According to PBE, a (1 0 0)-oriented surface of Ca6AuMg intermetallic (space group C2/m) (11.8-Å-thick slab) has an E_surf of 0.40 J/m^2.
According to PBEsol, neutral V_Na in P2-type NaCoO2 (32-atom supercell) has an average outward movement of the atoms coordinating the defect site of 0.044 angstrom and a maximum change in position of a host atom of 0.050 angstrom.
At the MACE-MPA-0 (machine-learned potential) level, a neutral N interstitial in GeSi2N4 (space group P21/m) (28-atom cell, from the pure elements) shows a formation enthalpy of 4.44 eV.
According to PBEsol, half-Heusler TiNiSn (1 1 0) (8.3-Å-thick slab) has an E_surf of 2.08 J/m^2.
At the HSE06 level, a (11-20)-oriented surface of cadmium zinc telluride Cd2ZnTe3 (space group P3m1) (6.7-Å-thick slab) shows an E_vac − E_VBM of 5.73 eV.
According to HSE06, a (0 1 0)-oriented surface of lithium cobalt titanium oxide Li2CoTiO4 (space group C2/m) (5.9-Å-thick slab) has a net magnetic moment μ of 0.38 μB per atom.
When Pt (Fm-3m) is measured, the mean surface energy is 2.28 J/m² (at the melting point). According to PBEsol, Pt (1 1 1) (16.0-Å-thick slab) (remark: doubtful: it includes the strain energy of another functional's geometry) has an E_surf of 1.96 J/m^2.
Measurements on HfN (Fm-3m) find a work function of 3.7 eV. According to PBE, rocksalt HfN (0 0 1) (space group Fm-3m) (6.8-Å-thick slab) has an E_vac − EF of 2.31 eV.